Computed values

crystal & space group & case & method & remark & result \\
\hline
reaction dmap* → CH3CHCH2N(CH3)CH3* + O* on Al/Cu-terminated θ-CuAl2(101) & - & dmap: 1-dimethylamino-2-propoxide & harmonic transition-state theory on RPBE//rev-vdW-DF2 & the barrier may be too low, as DFT didn't follow the whole path & log10 of the forward rate constant in s⁻¹ (200 °C) 1.9; log10 of the forward rate constant in s⁻¹ (300 °C) 3.9; log10 of the forward rate constant in s⁻¹ (400 °C) 5.3; log10 of the backward rate constant in s⁻¹ (300 °C, per site at unit coverages) -0.2 \\
θ-aluminium oxide & C2/m, No. 12 & (Si_Al + Mg_Al) complex, in its lowest form at each charge & HSE06 hybrid DFT & the pair may not be bound; not checked against measurements & change in formation energy at a hydrostatic volume change of -1.5% (charge -2, Fermi level at the valence band top) 187 meV; change in formation energy at a hydrostatic volume change of +1.5% (charge -2, Fermi level at the valence band top) -192 meV; change in formation energy at -2% biaxial strain in the (001) plane (charge -2, Fermi level at the valence band top) 174 meV; change in formation energy at -1% strain under uniaxial stress along [100] (charge -2, Fermi level at the valence band top) 75 meV; change in formation energy at +1% strain under uniaxial stress along [100] (charge -2, Fermi level at the valence band top) -78 meV \\
dried non-crystalline SiO2 with strained, surface-exposed Si and free OH at an areal density of 1.4 nm⁻² & - & surface O atom (bonded to 2 Si, and to Zr of the adsorbate; 0.7 Å below the adsorbate-free surface's top heavy atom) beside intact adsorbed Zr(NMe2)4, coverage 0.69 per nm² & r²SCAN on r²SCAN+rVV10 geometries & one small patch, and a learned potential made the glass; the surface is metastable, as it has a lower form & Bader charge of O (ground state) -1.51 e; Bader charge of O (with the core hole, counting its charge) -0.91 e \\
P-4m2 phase of Si3Ge with indium substituted for 3.12% of its germanium atoms (3.8×10²⁰ dopants per cm³) & - & ordered alloy, periodic array of neutral dopants, at the undoped r2SCAN lattice, no spin-orbit coupling & HSE06 on r²SCAN geometries & not checked against measurements & Fermi level below the valence band edge (undoped host with as many holes in jellium) 0.186 eV \\
C adatom on Ir(110) & - & - & DFT (PBEsol) & - & distance to the nearest Ir atom (at its lowest site) 1.94 Å; height above the clean surface's outermost atom (at its lowest site) 0.32 Å; Bader charge (at its lowest site) -0.48 e; magnitude of its Hirshfeld spin moment (at its lowest site) 0.00 μB \\
clean (0001) surface of hexagonal La2O3 & - & C atom (bonded to H, O and 2 C) of intact adsorbed iPrOH, coverage 0.83 per nm² & r²SCAN ΔSCF on r²SCAN+rVV10 geometries & not checked against measurements; a little less sure, as it converged slowly & core-level C 1s binding-energy shift (relative to C bonded to H, O and 2 C in gaseous iPrOH) -1.14 eV; final-state (screening) part of the C 1s shift (relative to C bonded to H, O and 2 C in gaseous iPrOH) -1.26 eV \\
RhCp adsorbed on Si-terminated MnP-type RhSi(011) (axes b < a < c) precovered with 15.2 Si per nm² & - & 1.58 nm² cell & r²SCAN+rVV10//rev-vdW-DF2 & the same calculation in rev-vdW-DF2 missed its lab check on clean surfaces & formation energy (against Rh(s), CH4(g) and H2(g)) 4.87 eV; change in adsorption energy from the clean surface (positive if weaker) -0.09 eV \\
HfZrO4 & P-1 & Ag on Hf's site, an ordered alloy, with the pure elements as reservoirs & r²SCAN with HSE06 band edges & not checked against measurements & formation energy with Fermi level in mid gap 11.38 eV; most stable charge with Fermi level in mid gap -2 e \\
amorphous HfO2 with 6.7 OH per nm² & - & surface Hf atom (bonded to 6 O, and to I of the adsorbate; 3.1 Å below the adsorbate-free surface's top heavy atom) beside intact adsorbed SiI4, coverage 0.84 per nm² & r²SCAN on r²SCAN+rVV10 geometries & one small patch, and a learned potential made the glass; at best metastable, as a reacted form is lower & Bader charge of Hf (ground state) 2.63 e; Bader charge of Hf (with the core hole, counting its charge) 2.73 e \\
amorphous In-Ga-Zn oxide (In:Ga:Zn = 1:2:1) & - & Ga atom (neighbours O at 1.86, 1.89, 1.98 and 2.07 Å; H at 1.65 Å; nearest metal Zn at 3.01 Å; 1.65 Å from the defect) at an O vacancy with one H 3.3 Å away (charge -1; as H on metal; the missing O was bonded to 2 Ga and 1 Zn; the metals nearest to the vacant site are In at 1.5 Å, Ga at 1.8 Å, Zn at 2.1 Å, In at 3.2 Å and Ga at 3.3 Å) & LAK on r²SCAN geometries & such values missed their lab check; a learned potential made the glass; metals trap two of the electrons, and in HSE06 such forms are almost never as stable as charge +1 & quadrupole coupling C_Q of ⁷¹Ga -19.8 MHz; field-gradient asymmetry η 0.61 \\
amorphous In-Ga oxide (In:Ga = 1:1) & - & O atom (bonded to 3 Ga at 1.85 to 2.04 Å), defect-free, quenched sample 7 & r2SCAN meta-GGA & such values missed their lab check; a learned potential made the glass & quadrupole coupling C_Q of ¹⁷O 4.64 MHz; field-gradient asymmetry η 0.62 \\
amorphous oxide with a metal composition of In:Ga:Zn = 2:1:3 & - & Zn atom (bonded to 4 O; 3.69 Å from the defect) at an O vacancy (charge 0; the missing O was bonded to 1 In and 3 Zn; nearest metals In at 1.4 Å, Zn at 1.9 Å, Zn at 2.0 Å, Zn at 2.2 Å and Zn at 3.2 Å) & r2SCAN meta-GGA & such values missed their lab check; a learned potential made the glass & quadrupole coupling C_Q of ⁶⁷Zn 25.3 MHz; field-gradient asymmetry η 0.16 \\
a-InGaO (In:Ga = 2:1) & - & O atom (bonded to 3 In and 1 Ga; 2.80 Å from the defect) at an O vacancy (charge +2; the missing O was bonded to 2 In and 1 Ga; nearest metals In at 2.0 Å, In at 2.1 Å, Ga at 2.4 Å, In at 2.9 Å and Ga at 3.4 Å) & LAK on r²SCAN geometries & such values missed their lab check; a learned potential made the glass; includes a lasting rearrangement of the glass & quadrupole coupling C_Q of ¹⁷O -2.84 MHz \\
gas-phase reaction Co(Me-amd)2 → Co(CH3NC(CH3)N)(Me-amd) + CH3 & - & Me-amd: N,N'-dimethylacetamidinate & a collision-limit estimate on ωB97M(2)//PBE0-D3(BJ) with Lindemann falloff & not checked against measurements; a ground state's spin is unsure & log10 of an upper bound on the rate constant in s⁻¹ (300 °C, in 100 Pa of N2) -6.9 \\
ZrN & Fm-3m & Ar migration by the interstitial mechanism, at rest Ar takes a site of N and pushes that atom out & RPBE on rescaled r²SCAN geometries & not checked against measurements; the small cell strains the interstitial, raising its energy; the small cell strains the saddle, raising its energy & migration barrier for diffusion in three dimensions (without zero-point energy) 1.49 eV; migration barrier for diffusion in three dimensions (with zero-point energy from r2SCAN) 1.48 eV \\
pristine (110) surface of rutile TiO2 & - & ordered monolayer of the sulfonic acid C18H38O3S (R-SO3H → RSO3* + H*, R = octadecyl, H* on a surface anion) & r²SCAN+rVV10 on rev-vdW-DF2 geometries & this kind of calculation missed its lab check; sensitive to the slab's thickness; at one density or more, not every molecule is bonded to the surface; at one density or more, protons moved, so the layer isn't quite the equation's product & packing density with the lowest energy per molecule (out of 2.61, 3.49 and 5.23) 2.61 molecules/nm² \\
Ba:Hf0.25Zr0.75O2 in the antipolar Pbca phase, 3.12 cation% Ba, with compensating V_O on 1.56% of O sites & - & stress-free, one quasi-random Zr24Hf7BaO63 cell & r²SCAN+rVV10 & - & volume per cation site 33.83 Å³ \\
4H-SiC & P63mc & vanadium (V, which isn't a vacancy) on Si's site next to interstitial F, 4H polytype, charge +1, spin 1/2, on the quasi-cubic site of Si, about C1 symmetry, nucleus: C with 3 Si at 1.85 to 1.87 Å and 1 V at 1.96 Å, 1.96 Å from the atom with the most spin & r²SCAN on HSE06 geometries & - & net spin on the atom (in its Voronoi cell) -0.008 electrons \\
reaction Si2H6* → 2 SiH3* on Si-terminated IrSi(011) (axes b < a < c) precovered with 7.6 Si per nm² & - & 1.57 nm² cell & optB88-vdW//rev-vdW-DF2 & not checked against measurements & reaction energy (each species adsorbed separately) -1.06 eV \\
amorphous oxide with a metal composition of In:Ga:Zn = 5:1:6 & - & Zn atom (neighbours O at 1.92, 2.02 and 2.04 Å; H at 1.63 Å; nearest metal Zn at 2.91 Å; 1.63 Å from the defect) at interstitial H (charge -1; as H on metal; nearest metals Zn at 1.6 Å, Zn at 1.9 Å, In at 2.0 Å, Zn at 2.2 Å and In at 3.4 Å) & HSE06 on r²SCAN geometries & such values missed their lab check; a learned potential made the glass; usually not the lowest form at this charge; the sign means little, as η is near 1 & quadrupole coupling C_Q of ⁶⁷Zn 26.2 MHz; field-gradient asymmetry η 0.99 \\
Ru(CH2C(CH)CH2)(CO)3 adsorbed on a (110)-oriented RuAl substrate with a mixed Al/Ru terminating layer & - & - & RPBE//rev-vdW-DF2 & the same calculation in rev-vdW-DF2 missed its lab check; a ligand is bound by another atom than usual & formation energy (against Ru(s), CH4(g), H2O(g) and H2(g)) 9.46 eV \\
Cd–Te bond oxidation in Cd(OH)(H2O)2-TeH (CdTe cluster model) by aqueous H2O2 & - & 3 further explicit waters, etchant at 1 mol/L, multistep oxidation & r²SCAN-D4/SMD//B3LYP-D4 & this method missed its lab check; a structure keeps a stray imaginary mode; includes the metal's uptake of water; the metal may hold too few waters & Gibbs energy of the sixth intermediate relative to the separated reactants (with the bond whole and a new group other than water on the metal after the oxidant has split, 25 °C) -205.3 kJ/mol; Gibbs energy of the seventh transition state relative to the separated reactants (Cd-O forms and Cd-Te breaks, 25 °C) -173.3 kJ/mol; Gibbs energy of the product complex relative to the separated reactants (25 °C) -178.5 kJ/mol \\
silicon at the Σ19 (116)[1-10] symmetric tilt boundary of body-centered cubic W & - & one solute atom per 0.62 nm² & r2SCAN meta-GGA & only its sign was checked against measurements & Rice-Wang change in the work of separation per solute atom (negative if embrittling) (solute left where the cleavage finds it) -0.42 eV; change in the work of separation per area (solute left where the cleavage finds it) -0.11 J/m² \\
sphalerite-type cadmium(II) telluride & - & C_Cd, with the pure elements as reservoirs & rev-vdW-DF2 with HSE06 band edges & not checked against measurements & formation energy with Fermi level in mid gap 5.37 eV; most stable charge with Fermi level in mid gap 0.00 e \\